Computed values

crystal  space group  system  theory  remark  result
(2×1)-reconstructed Ge(100) carrying one I on every dimer atom  -  etch step (*Ge)2(*GeI)GeI + HF(g) → (*Ge)2(*GeI)GeF + HI(g) (HF replacing I), A = 1.28 nm² per surface cell  transition-state theory on r²SCAN+rVV10  this method missed its lab check on barriers  log10 of the reaction rate per free site (s⁻¹) from the gas at 1 Torr and 25 °C -11.8; log10 of the reaction rate per free site (s⁻¹) from the gas at 1 Torr and 250 °C -5.4; log10 of the reaction rate per free site (s⁻¹) from the gas at 1 Torr and 600 °C -1.9; log10 of the first-order rate constant in s⁻¹ for reaction of the adsorbed reactant at 25 °C -6.6; log10 of the first-order rate constant in s⁻¹ for reaction of the adsorbed reactant at 250 °C 1.1
monoclinic (P21/c) Hf0.5Zr0.5O2 with Ca on 6.25% of the cation sites and Ta on 12.5% of the cation sites  -  stress-free, one quasi-random Hf13Zr13Ta4Ca2O64 cell  LDA  not checked against measurements  mean optical dielectric constant 5.18
intermediate minimum on the potential energy surface for the gas-phase ligand exchange Ga(C2H5)2F + Zn(C2H5)2 → Ga(C2H5)3 + Zn(C2H5)F  -  singlet state, old and new bonds both present  r²SCAN-D4//ωB97X-D3(BJ)  not checked against measurements  ΔH(298 K) relative to separated reactants -72.5 kJ/mol
the reaction 2 Ni(CO)4(g) + 3/2 [Al(CH3)3]2(g) → Ni2Al3(s) + 9/2 C2H6(g) + 8 CO(g)  -  -  optB88-vdW//rev-vdW-DF2  this method missed its lab check, putting depositions too far uphill  electronic contribution to the reaction energy 1.38 eV; ΔG_rxn (200 °C, each gas at 1 bar) -3.95 eV; ΔG_rxn (300 °C, each gas at 1 bar) -5.03 eV; ΔG_rxn (400 °C, each gas at 1 bar) -6.07 eV
freestanding corundum-type Al2O3 (α phase, R-3c) nanosheet with (0001) faces and a thickness of 7 cation layers  -  2×2 periodicity, unpassivated, In substituted for Al at 1 per 78 Å² cell in cation layer 2 from the surface, orientation indexed to a = 4.8 Å, b = 4.8 Å, c = 13.0 Å  one-shot HSE06 on r²SCAN+rVV10 orbitals and geometries  the same calculation in r2SCAN+rVV10 missed its lab check  E(In at site) − E(In at mid-film), negative if favorable -0.167 eV per In
additional B adatom on Mo(110) already carrying 24.0 B atoms/nm²  -  lateral cell area: 1.75 nm²  optB88-vdW//rev-vdW-DF2  the same calculation in rev-vdW-DF2 missed its lab check on clean surfaces; the search may have missed a lower arrangement of the layer; the clean surface's cell may differ in width  weakening of adsorption relative to the clean surface (positive if weaker) -1.02 eV
monoclinic zirconia  #14  La on the Zr site complexed with an O vacancy, charge -2, spin 1/2, on the O site with 3 Zr at a mean 2.09 Å, about C1 symmetry, nucleus: Zr with 7 O at 2.11 to 2.26 Å, 3.27 Å from the atom with the most spin  DD-PBE0 on HSE06 geometries  not checked against measurements  ⁹¹Zr nuclear quadrupole coupling constant (NQCC) -16.5 MHz
amorphous 2:1:2 indium-gallium-zinc oxide  -  In atom (neighbours O at 2.06, 2.06, 2.19 and 2.22 Å; H at 1.85 and 2.37 Å; nearest metal In at 3.12 Å; 1.85 Å from the defect) at an O vacancy holding two H (charge 0; as two H on metals; the missing O was bonded to 1 In, 1 Ga and 1 Zn; nearest metals Ga at 1.7 Å, Zn at 2.1 Å, In at 2.2 Å, Zn at 3.4 Å and Ga at 3.5 Å)  LAK ΔSCF on r²SCAN geometries  not checked against measurements; a learned potential made the glass  In 3d binding energy relative to the average for indium in the defect-free film -0.09 eV
TiB2  P6/mmm  C trapped at a vacancy of Ti, C next to 3 B, host B displaced off the lattice sites  r2SCAN  -  shortest C-B interatomic distance 1.66 Å; distance from C to the nearest ideal B lattice site (vacant) 0.01 Å; off-centre distance of C from the nearest Ti vacancy site 2.4 Å
clean Si(001)-(2×1) surface  -  band of the O-H stretch of OH bonded to Si (one mode per cell) at the reacting site after the step H2O(g) → OH* + H* (at the two atoms of one dimer (bare Si and bare Si)), A_cell = 2.4 nm²  r²SCAN+rVV10  not checked against measurements; the product may have lower forms  IR intensity per cell from the dynamic dipole normal to the surface 15 km/mol
amorphous 2:1:3 indium-gallium-zinc oxide  -  O atom (bonded to 1 In, 1 Ga and 1 Zn; 3.18 Å from the defect) at interstitial H (charge +1; as a hydroxyl; nearest metals Zn at 2.4 Å, In at 2.7 Å, In at 2.7 Å, Zn at 2.9 Å and Zn at 3.0 Å)  r2SCAN  such values missed their lab check; a learned potential made the glass  electric quadrupole coupling constant C_Q of the O-17 nucleus 4.44 MHz; asymmetry parameter of the nuclear quadrupole interaction 0.81
cubic cobalt (Co)  #225  free-standing (111) nanofilm (thickness 4 nm), 20-atomic-layer-thick film  r²SCAN on rescaled PBEsol geometries  this method missed its lab check on elements' work functions  work function Φ 5.11 eV